trigonal ordered CaAuAs$_{0.5}$Sb$_{0.5}$ (space group P3m1, No. 156) was studied in PET-MAD-S 1.6 (machine-learned potential), where its C$_{44}$ equals 23.73 GPa, its Poisson's ratio ν$_{H}$ in the Hill approximation equals 0.280, its polycrystalline longitudinal sound velocity equals 3.417 km/s, its aggregate shear-wave velocity V$_{S}$ equals 1.890 km/s and its elastic Debye temperature θ$_{D}$ equals 217.4 K.

Within PET-MAD-S 1.6+D3(BJ) (machine-learned potential), tetragonal AgCuCdSnS$_{4}$ (space group I$\bar{4}$, No. 82) is found to have a C$_{44}$ of 24.16 GPa, a Poisson's ratio ν$_{H}$ in the Hill approximation of 0.385, a polycrystalline longitudinal sound velocity of 4.182 km/s, an aggregate shear-wave velocity V$_{S}$ of 1.810 km/s and an elastic Debye temperature θ$_{D}$ of 215.9 K.

Within LDA, cubic Hf$_{2}$MoPd (space group Fm$\bar{3}$m, No. 225) is found to have a C$_{44}$ of 76.66 GPa, a Poisson's ratio ν$_{H}$ in the Hill approximation of 0.316, a polycrystalline longitudinal sound velocity of 4.658 km/s, an aggregate shear-wave velocity V$_{S}$ of 2.416 km/s and an elastic Debye temperature θ$_{D}$ of 313.4 K.

cubic NiZnTe (space group F$\bar{4}$3m, No. 216) was studied in PBEsol, where its C$_{44}$ equals 37.79 GPa, its polarization-averaged intraband plasma energy equals 3.695 eV, its direction-averaged ρλ equals 20.37 10⁻¹⁶ Ω m², its Poisson's ratio ν$_{H}$ in the Hill approximation equals 0.352, its polycrystalline longitudinal sound velocity equals 4.317 km/s and its aggregate shear-wave velocity V$_{S}$ equals 2.062 km/s.

rhombohedral Ge$_{4}$MgSSe$_{4}$ (space group R3m, No. 160) was studied in r2SCAN, where its C$_{44}$ equals -21.59 GPa.

tetragonal TiAuZn$_{2}$ (space group P4/mmm, No. 123) was studied in MACE-MPA-0 (machine-learned potential), where its C$_{44}$ equals 73.96 GPa and its Poisson's ratio ν$_{H}$ in the Hill approximation equals 0.328.

Within PET-OMAD-S (machine-learned potential), In5Ga2P3As4 (space group R3m) is found to have a C$_{44}$ of 25.20 GPa, a Poisson's ratio ν$_{H}$ in the Hill approximation of 0.295, an empirical-model Hv of 4.346 GPa, a polycrystalline longitudinal sound velocity of 4.381 km/s, an aggregate shear-wave velocity V$_{S}$ of 2.363 km/s and an elastic Debye temperature θ$_{D}$ of 267.0 K.

Zn5S2Se2Te (space group I-4m2) was studied in PET-OMat-S (machine-learned potential), where its C$_{44}$ equals 36.80 GPa, its Poisson's ratio ν$_{H}$ in the Hill approximation equals 0.291, its polycrystalline longitudinal sound velocity equals 4.413 km/s, its aggregate shear-wave velocity V$_{S}$ equals 2.397 km/s and its elastic Debye temperature θ$_{D}$ equals 278.8 K.